Compound, Symmetry, Theory, Result
Zr₆ZnAs₂, "P6̄2m, #189", r2SCAN meta-GGA, interband ε2 (0.5 eV) 46; interband ε2 (0.75 eV) 21; interband ε2 (1 eV) 23; interband ε2 (1.25 eV) 29; interband ε2 (1.5 eV) 31; interband ε2 (2 eV) 23
GdRh₂, "Fd3̄m, #227", r2SCAN meta-GGA, interband ε2 (3 eV) 14; interband ε2 (5 eV) 8.3
ScCoSb, "F4̄3m, #216", r2SCAN meta-GGA, interband ε2 (0.5 eV) 43; interband ε2 (0.75 eV) 14; interband ε2 (1 eV) 7.3; interband ε2 (1.25 eV) 8.8; interband ε2 (1.5 eV) 4.6; interband ε2 (2 eV) 12
CuNiS2, Pmn21, r2SCAN meta-GGA, interband ε2 (0.5 eV) 28; interband ε2 (0.75 eV) 29; interband ε2 (1 eV) 28; interband ε2 (1.25 eV) 31; interband ε2 (1.5 eV) 28; interband ε2 (2 eV) 16
Mg3Ga13, Amm2, r2SCAN meta-GGA, interband ε2 (0.5 eV) 329; interband ε2 (0.75 eV) 177; interband ε2 (1 eV) 114; interband ε2 (1.25 eV) 71; interband ε2 (1.5 eV) 46; interband ε2 (2 eV) 21
La₂Ag₄InSn₃, "P4̄m2, #115", r2SCAN meta-GGA, interband ε2 (0.5 eV) 57; interband ε2 (0.75 eV) 36; interband ε2 (1 eV) 20; interband ε2 (1.25 eV) 22; interband ε2 (1.5 eV) 22; interband ε2 (2 eV) 18
Pd₈AuSn₆, "R3̄, #148", r2SCAN meta-GGA, interband ε2 (3 eV) 8.5; interband ε2 (5 eV) 6.3
Nb10Si6B, P-31m, r2SCAN meta-GGA, interband ε2 (3 eV) 17; interband ε2 (5 eV) 12
Ca₂ScHfP₄, "P2/m, #10", r2SCAN meta-GGA, interband ε2 (0.5 eV) 18; interband ε2 (0.75 eV) 15; interband ε2 (1 eV) 6.8; interband ε2 (1.25 eV) 10; interband ε2 (1.5 eV) 12; interband ε2 (2 eV) 9.7
BaPd2Zn, Pmmn, r2SCAN meta-GGA, interband ε2 (0.5 eV) 44; interband ε2 (0.75 eV) 28; interband ε2 (1 eV) 19; interband ε2 (1.25 eV) 14; interband ε2 (1.5 eV) 19; interband ε2 (2 eV) 11
NiAu₃As₈, "R3̄, #148", r2SCAN meta-GGA, interband ε2 (0.5 eV) 35; interband ε2 (0.75 eV) 21; interband ε2 (1 eV) 20; interband ε2 (1.25 eV) 25; interband ε2 (1.5 eV) 30; interband ε2 (2 eV) 29
Mn₂AlC, "P6₃/mmc, #194", r2SCAN meta-GGA, interband ε2 (3 eV) 16; interband ε2 (5 eV) 13
Y3Ni6Al2, Im-3m, r2SCAN meta-GGA, interband ε2 (0.5 eV) 94; interband ε2 (0.75 eV) 60; interband ε2 (1 eV) 33; interband ε2 (1.25 eV) 24; interband ε2 (1.5 eV) 26; interband ε2 (2 eV) 25
CaLa5Au6, Immm, r2SCAN meta-GGA, interband ε2 (0.5 eV) 62; interband ε2 (0.75 eV) 36; interband ε2 (1 eV) 25; interband ε2 (1.25 eV) 16; interband ε2 (1.5 eV) 13; interband ε2 (2 eV) 15
BaRu₂B₂, "I4/mmm, #139", r2SCAN meta-GGA, interband ε2 (3 eV) 8.5; interband ε2 (5 eV) 8.1
ScHf₆N₈, "Fm3̄m, #225", r2SCAN meta-GGA, interband ε2 (3 eV) 1.1; interband ε2 (5 eV) 4.8
Ba₂Ag₅In₅, "Pmmm, #47", r2SCAN meta-GGA, interband ε2 (3 eV) 8.0; interband ε2 (5 eV) 3.6
CaPtAgGa₂, "P4/nmm, #129", r2SCAN meta-GGA, interband ε2 (0.5 eV) 70; interband ε2 (0.75 eV) 45; interband ε2 (1 eV) 46; interband ε2 (1.25 eV) 29; interband ε2 (1.5 eV) 18; interband ε2 (2 eV) 12
Fe₅Co₄, "I4/mmm, #139", r2SCAN meta-GGA, interband ε2 (3 eV) 18; interband ε2 (5 eV) 5.0
SnTe, "P6₃/mmc, #194", r²SCAN+rVV10, interband ε2 (3 eV) 19; interband ε2 (5 eV) 7.0
WRu2Ir, Ama2, r2SCAN meta-GGA, interband ε2 (3 eV) 40; interband ε2 (5 eV) 13
Pd₅AgP₂, "Immm, #71", r2SCAN meta-GGA, interband ε2 (0.5 eV) 69; interband ε2 (0.75 eV) 45; interband ε2 (1 eV) 35; interband ε2 (1.25 eV) 30; interband ε2 (1.5 eV) 21; interband ε2 (2 eV) 15
BaSrAu₂Ga₂, "P3̄m1, #164", r2SCAN meta-GGA, interband ε2 (3 eV) 2.3; interband ε2 (5 eV) 6.0
LaMnNi₂, "R3̄m, #166", r2SCAN meta-GGA, interband ε2 (0.5 eV) 67; interband ε2 (0.75 eV) 42; interband ε2 (1 eV) 33; interband ε2 (1.25 eV) 28; interband ε2 (1.5 eV) 26; interband ε2 (2 eV) 20
Zr₂V₃Ru, "P6₃/mmc, #194", r2SCAN meta-GGA, interband ε2 (3 eV) 21; interband ε2 (5 eV) 11
PdSn₃, "Cmcm, #63", r2SCAN meta-GGA, interband ε2 (3 eV) 12; interband ε2 (5 eV) 5.1
Nb₆MoNi, "I4/mmm, #139", r2SCAN meta-GGA, interband ε2 (0.5 eV) 132; interband ε2 (0.75 eV) 100; interband ε2 (1 eV) 69; interband ε2 (1.25 eV) 52; interband ε2 (1.5 eV) 48; interband ε2 (2 eV) 29
MgMoPt₂, "P4/mmm, #123", r2SCAN meta-GGA, interband ε2 (0.5 eV) 43; interband ε2 (0.75 eV) 40; interband ε2 (1 eV) 42; interband ε2 (1.25 eV) 44; interband ε2 (1.5 eV) 37; interband ε2 (2 eV) 24
Pt₇Ga, "Fm3̄m, #225", r2SCAN meta-GGA, interband ε2 (3 eV) 11; interband ε2 (5 eV) 6.5
TiNiRhPt, "Pmmm, #47", r2SCAN meta-GGA, interband ε2 (0.5 eV) 14; interband ε2 (0.75 eV) 22; interband ε2 (1 eV) 29; interband ε2 (1.25 eV) 34; interband ε2 (1.5 eV) 39; interband ε2 (2 eV) 51
CaRh4B, P6/mmm, r2SCAN meta-GGA, interband ε2 (0.5 eV) 85; interband ε2 (0.75 eV) 60; interband ε2 (1 eV) 49; interband ε2 (1.25 eV) 36; interband ε2 (1.5 eV) 29; interband ε2 (2 eV) 21
PdPtGe₂, "P3̄m1, #164", r2SCAN meta-GGA, interband ε2 (0.5 eV) 35; interband ε2 (0.75 eV) 24; interband ε2 (1 eV) 20; interband ε2 (1.25 eV) 25; interband ε2 (1.5 eV) 23; interband ε2 (2 eV) 17